Calculated properties

[r²SCAN+rVV10] otherwise hydrogen-terminated diamond(111), reaction C2H4(g) → C2H4* (addition to dangling bonds; one C atom bonds to the bare site) at a bare C atom, co-adsorbed H on an adjacent C, slab supercell with 0.88 nm² surface area per side (remark: not checked against measurements): adsorption energy before reaction (negative if bound) = -0.19 eV, reaction energy (from the separated reactants to the product) = -0.63 eV